DFT results

InGaZnO4 (amorphous, low density, 5.24 g/cm³), Zn atom (bonded to 4 O at 1.89 to 2.05 Å) (the lower in coupling of 2 such), defect-free, quenched sample 1 by r²SCAN with semicore states (remark: such values missed their lab check; a learned potential made the glass) => quadrupole coupling C_Q of ⁶⁷Zn 17.5 MHz